DFT results

- clean Ge(100)-p(2×2) with buckled dimers, C atom (in C4H10N; bonded to 3 H and C; one of 2 alike) of the adsorbed product of the step SiH2(NEt2)2 → SiH2(NEt2)* + NEt2*, coverage 0.78 per nm²: r2SCAN+rVV10 (remark: the product may have lower forms) C-H bond distance 1.09 Å, C–C bond length 1.52 Å, vertical offset Δz from the highest non-H atom of the pre-adsorption surface 3.4 Å
- adsorbate-free Pd (111) facet, C atom (in C2H5Zn; bonded to 2 H, C and Zn) of the adsorbed product of the step ZnEt2 → ZnEt* + Et*, coverage 0.95 per nm²: r2SCAN+rVV10 (remark: the product may have lower forms) C-H bond distance 1.09 Å, C–C bond length 1.53 Å, C-Zn bond distance 1.96 Å, vertical offset Δz from the highest non-H atom of the pre-adsorption surface 3.8 Å
- bare (100) face of TiN, C atom (bonded to H, 2 C and Ru; one of 5 alike) of intact adsorbed RuCpEt(CO)2, coverage 0.86 per nm²: r2SCAN+rVV10 C-H bond distance 1.08 Å, C–C bond length 1.42 Å, C-Ru bond distance 2.31 Å, vertical offset Δz from the highest non-H atom of the pre-adsorption surface 4.6 Å
- fluorinated monoclinic HfO2(001), with 7.6 bridging F per nm², C atom (bonded to H and 2 C; one of 3 alike) of intact adsorbed pyridine, coverage 0.95 per nm²: r2SCAN+rVV10 (remark: one of several forms of this termination; the surface is metastable, as it has a lower form) C-H bond distance 1.08 Å, smallest bond length d(C–C) 1.38 Å, longest C–C bond length 1.39 Å, vertical offset Δz from the highest non-H atom of the pre-adsorption surface 2.9 Å
- α-cristobalite SiO₂(101) with OSiMe3 and OH coverages of 2.4 and 2.4 nm⁻², C atom (in a molecule with no bond to the surface; bonded to 2 H, O and C; one of 3 alike) of intact adsorbed (3-aminopropyl)triethoxysilane, coverage 0.61 per nm²: r2SCAN+rVV10 (remark: one of several forms of this termination) C-H bond distance 1.10 Å, C-O bond distance 1.43 Å, C–C bond length 1.51 Å, vertical offset Δz from the highest non-H atom of the pre-adsorption surface 3.1 Å
- hydroxylated wurtzite ZnO(0001), with 5.6 bridging OH per nm², C atom (in CHO; bonded to H and O, and to O of the surface) of reacted HCOOH (split into OH (on Zn) and CHO (on O and Zn)), coverage 0.92 per nm²: r2SCAN+rVV10 (remark: the slab has an unscreened polarization field; other products may be lower) C-H bond distance 1.11 Å, C-O bond distance 1.24 Å, C(adsorbate)-O(surface) bond distance 1.27 Å, vertical offset Δz from the highest non-H atom of the pre-adsorption surface 1.3 Å
- AlN(0001) with 0.75 F per top-layer Al atom, C atom (in C2H5; bonded to 2 H and C, and to Al of the surface) of reacted ZnEt2 (split into C2H5Zn (on F) and C2H5 (on Al)), coverage 1.00 per nm²: r2SCAN+rVV10 (remark: the slab has an unscreened polarization field; other products may be lower) C-H bond distance 1.09 Å, C–C bond length 1.54 Å, C(adsorbate)-Al(surface) bond distance 1.99 Å, vertical offset Δz from the highest non-H atom of the pre-adsorption surface 0.3 Å
- hydroxylated β-Ga₂O₃(010) surface with 5.8 terminal and 5.8 bridging OH groups per nm², C atom (in C5H7O2; bonded to H and 2 C) of reacted acetylacetone (enol) (split into C5H7O2 (on Ga) and H (on O)), coverage 0.73 per nm²: r2SCAN+rVV10 (remark: other products may be lower) C-H bond distance 1.08 Å, smallest bond length d(C–C) 1.40 Å, longest C–C bond length 1.41 Å, vertical offset Δz from the highest non-H atom of the pre-adsorption surface 1.9 Å